Computed values

According to HISS, the (11-20) surface of BaOsF6 (R-3m) (3.8 Å film) has a computed E_gap of 3.41 eV. At the GAM level, an indium atom occupying an yttrium lattice site (InY) in rhombohedral LaSSeY (R3m) (1 in 7) shows a density of states within about 0.4 eV of the Fermi energy of 0.805 states/eV per atom. According to r2SCAN meta-GGA, a phosphorus atom occupying a sulfur lattice site (PS) (site 1 of 2) in rhombohedral AlGaS3 (R32) (1 in 24) has an energy of substitution of 2.37 eV. According to DFT (PBEsol), a (010)-oriented monoclinic CdS3TeZn3 surface (Cm) (7.9 Å film) has a CBM depth below vacuum of 3.69 eV.